r²SCAN gives BeZn₂P₂ (I4₁/amd) a net magnetic moment μ of 0.0 Bohr magnetons per atom.
r²SCAN predicts that HfRuRhIn (F4̄3m) has a net magnetic moment μ of 0.0 Bohr magnetons per atom.
r²SCAN predicts that TiNi₄PtAl₂ (I4/mmm) has a net magnetic moment μ of 0.0 Bohr magnetons per atom.
r²SCAN gives Hf4Os3Zn (Im-3m) a net magnetic moment μ of 0.0 Bohr magnetons per atom.